First-principles data

Fe2YLuLi2H12 (I-42d, No. 122) | DFT (PBEsol) | shear elastic modulus: 57 GPa | Young's modulus: 138 GPa
PdRuLiSb (P4/nmm, No. 129) | DFT (r2SCAN) | formation energy from the elements: -0.4 eV atom⁻¹
Mg4Ni6Ge2AsO16 (R3m) | DFT (r2SCAN) (remark: the magnetic order is undecided) | total magnetic moment per atom: 0.0 μB per atom
vacancy-ordered double perovskite SnCs2I6 | r2SCAN with the gap of HSE06, with independent particles | extinction coefficient k of the film at 193 nm: 0.96 | real part of the film's complex refractive index at 193 nm: 2.23